We ran DFT-HSE06 on Ag<sub>4</sub>Cu<sub>4</sub>S<sub>7</sub>SeTi<sub>2</sub> (C2, no. 5) (close pair) and found that its shortest Se···Se pair distance d<sub>min</sub> is 3.916 angstrom.
We ran DFT-HSE06 on Ca<sub>3</sub>Cs<sub>3</sub>I<sub>8</sub>Se (P1, no. 1) (middle pair) and found that its shortest Se···Se pair distance d<sub>min</sub> is 2.405 angstrom.
We ran DFT-HSE06 on Ga<sub>7</sub>N<sub>8</sub>Se (Cm, no. 8) (far pair) and found that its shortest Se···Se pair distance d<sub>min</sub> is 4.279 angstrom.
When Fe<sub>4</sub>P<sub>10</sub>Se<sub>2</sub>Y (Imm2, no. 44) (close pair) is calculated with DFT-r2SCAN, the shortest Se···Se pair distance d<sub>min</sub> is 2.461 angstrom.
When Sb<sub>12</sub>Se<sub>2</sub>Te<sub>21</sub> (P1, no. 1) (close pair) is calculated with rVV10, the shortest Se···Se pair distance d<sub>min</sub> is 4.778 angstrom.
When Pd7SeTe8 (C2/m) (middle pair) is calculated with DFT-r2SCAN, the shortest Se···Se pair distance d<sub>min</sub> is 4.154 angstrom.